Calculated properties

amorphous indium gallium oxide with an atomic In:Ga ratio of 3:1, O atom (bonded to 4 In; 2.95 Å from the defect) at an O vacancy (charge +2; the missing O was bonded to 2 In and 1 Ga; nearest metals Ga at 2.1 Å, In at 2.5 Å, In at 2.7 Å, In at 3.1 Å and In at 3.2 Å)
functional: r2SCAN meta-GGA
remark: such values missed their lab check; a learned potential made the glass; the sign means little, as η is near 1
¹⁷O C_Q: -5.03 MHz
η (EFG): 0.97

Mo(110) surface with a 1/2 ML (2×1) oxygen overlayer in threefold sites, Cl atom (in Cl4W; bonded to W, and to Mo of the surface) of reacted WCl5 (split into Cl4W (on Mo and O) and Cl (on Mo)), adsorbed at a surface density of 0.89 × 10¹⁴ per cm²
functional: RPBE ΔSCF on r2SCAN+rVV10 geometries
remark: its lab check passed, but had no case like this; other products may be lower
Cl 2p3/2 binding energy (referenced to the Fermi level, calibrated to one measured line): 198.90 eV

p(2×2) buckled-dimer reconstruction of clean Si(100), band of the N-C stretch of CH2 bonded to C and N (mixed with the C-C stretch of CH3 bonded to C; the lower in wavenumber of 2 such; 2 modes per cell) at the reacting site after the step Hf(NEtMe)4 → Hf(NEtMe)3* + NEtMe*, cell covering 1.2 square nanometres
functional: DFT (PBEsol)
remark: the product may have lower forms
harmonic band position averaged over modes with intensities as weights: 846 cm⁻¹

amorphous multicomponent oxide with In, Ga and Zn cations in a mole ratio of 3:2:1, 24 Ga atoms, sample 5, generated by quenching, no defect introduced
functional: HSE06 on r2SCAN geometries
remark: such values missed their lab check; a learned potential made the glass
average absolute nuclear quadrupole coupling constant C_Q of ⁷¹Ga across all sites: 15.0 MHz
mean abs(C_Q) of ⁷¹Ga (17 sites, Ga–O CN = 4): 13.5 MHz
mean abs(C_Q) of ⁷¹Ga (5 sites, Ga–O CN = 5): 19.7 MHz

a shorted capacitor of polar (Pca21) HfO2 (001) between Mo(110) electrodes, 8 cation planes thick, bcc Mo strained to fit the film, abrupt single-domain model, polarization counted from cubic fluorite, with 1 O removed for each outermost cation at its top interface
functional: r2SCAN+rVV10
remark: not checked against measurements; such voltages were far off in lab checks, mostly with the wrong sign
built-in voltage Vbi (top minus bottom electron barrier, D = 0): -0.94 V

α-cristobalite SiO2(101) with 4.9 single silanols per nm², C atom (bonded to H, N and 2 C; one of 4 alike) of intact adsorbed bis(N,N'-diisopropylacetamidinato)magnesium, coverage 0.61 per nm²
functional: HSE06 ΔSCF on r2SCAN+rVV10 geometries
remark: its lab check passed, but had no case like this; at best metastable, as a reacted form is lower
C 1s binding energy (referenced to the vacuum level of the adsorbate-free surface, calibrated to one measured line): 291.01 eV

reaction Si2Cl6* → 2 SiCl3* on Si-terminated CoSi2(111) precovered with 3.4 (Cp) per nm², 1.49 nm² of surface per periodic cell
functional: r2SCAN+rVV10//rev-vdW-DF2
remark: the same calculation in rev-vdW-DF2 missed its lab check on clean surfaces' barriers; the layer rearranges into a higher form than its reference, and a lower one may exist; the search may have missed a lower arrangement of the layer; the barrier may be too low, as DFT didn't follow the whole path; DFT didn't follow the whole path
activation energy from the adsorbed reactant: 3.36 eV
transition-state energy referenced to the vapor-phase reactant: 2.74 eV

amorphous indium zinc oxide with an atomic In:Zn ratio of 1:1, O atom (bonded to 2 In and 2 Zn; 2.64 Å from the defect) at an O vacancy with one H 3.6 Å away (charge -1; as H on metal; the missing O was bonded to 1 In and 3 Zn; the metals nearest to the vacant site are In at 2.0 Å, Zn at 2.1 Å, In at 2.4 Å, In at 2.6 Å and Zn at 3.1 Å)
functional: HSE06 on r2SCAN geometries
remark: such values missed their lab check; a learned potential made the glass; it may ionize in a larger cell; metals trap two of the electrons, and in HSE06 such forms are almost never as stable as charge +1
¹⁷O C_Q: -1.18 MHz